formula; space group; case; theory; remark; specific surface energy [J/m2]; measured
AgMgTiTl; F-43m, #216; (110)-oriented surface, 9.6 Å film; DFT-PBE; -; 0.80; -
CsRbO2; Imm2; (100) surface, 10.5 Å film; SevenNet-0 (machine-learned potential); -; 0.30; -
B1 CTa; -; (001)-oriented surface, 8.9 Å film; DFT-PBEsol; -; 1.84; CTa (phase not stated): mean surface energy = 1.29 J/m² (1373 K)
Hf₃O₈Si; Cmmm, #65; (100)-oriented surface, 9.9 Å film; DFT-PBE; doubtful: it includes the strain energy of another functional's geometry; 1.16; -
FeBC; P63mc; (10-10) surface, 4.7 Å film; DFT-PBE; -; 1.64; -
CrGeMoSi; P2₁, #4; (001)-oriented surface, 9.7 Å film; DFT-PBEsol; doubtful: it includes the strain energy of another functional's geometry; 2.61; -
dhcp Al; -; (0001)-oriented surface, 16.6 Å film; EAM (force field); -; 0.86; Al (fcc, Fm-3m): mean surface energy = 1.169 J/m² (polycrystal, ultrasonic measurement)
Nb₃O₈Ti; Cmmm, #65; (010)-oriented surface, 10.4 Å film; DFT-r2SCAN; -; 0.84; -
Ba₂CLi₂S; P-6m2, #187; (11-20)-oriented surface, 8.3 Å film; PET-MAD-S 1.6 (machine-learned potential); -; 0.48; -
rock-salt CdO; -; (001)-oriented surface, 14.1 Å film; SevenNet-0 (machine-learned potential); -; 0.51; CdO (Fm-3m): mean surface energy = 0.5 J/m² (rough surface enthalpy from heat of dissolution of powder, heat of solution calorimetry)
Ga2AlAsSb2; I-4m2; (100) surface, 10.7 Å film; PBE+D3(BJ); doubtful: it includes the strain energy of another functional's geometry; 0.59; -
chalcopyrite P₂SiZn; I-42d, #122; (110)-oriented surface, 9.5 Å film; SevenNet-0 (machine-learned potential); -; 0.64; -
Mg3SSe2; P-3m1; (10-10) surface, 6.6 Å film; DFT-r2SCAN; -; 1.06; -
GeSiW; I4mm, #107; (110)-oriented surface, 11.6 Å film; DFT-PBE; -; 1.96; -
Ru₃Si₂VZr₃; P-62m, #189; (10-10)-oriented surface, 22.9 Å film; MACE-MPA-0 (machine-learned potential); -; 2.37; -
CuScSi; P-62m, #189; (10-10)-oriented surface, 11.0 Å film; PW91; doubtful: it includes the strain energy of another functional's geometry; 1.91; -